First-principles data

r2SCAN meta-GGA gives Rb2TiSi3O9 (P63/m) (at 600 K) a 50% quantile of the κL-weighted phonon frequency distribution of 65 cm⁻¹ and a 90% quantile of the κL-weighted phonon frequency distribution of 463 cm⁻¹.

r2SCAN meta-GGA gives Ba3MoO6 (barium molybdenum oxide) (#148) (T/K = 300) a 50% quantile of the κL-weighted phonon frequency distribution of 36 cm⁻¹ and a 90% quantile of the κL-weighted phonon frequency distribution of 88 cm⁻¹.

r2SCAN+rVV10 gives rhombohedral BS (T/K = 300) a 50% quantile of the κL-weighted phonon frequency distribution of 152 cm⁻¹ and a 90% quantile of the κL-weighted phonon frequency distribution of 278 cm⁻¹.

r2SCAN+U+rVV10 predicts that MnBr2 (manganese bromide) (#164) (T/K = 300) has a 50% quantile of the κL-weighted phonon frequency distribution of 48 cm⁻¹ and a 90% quantile of the κL-weighted phonon frequency distribution of 101 cm⁻¹.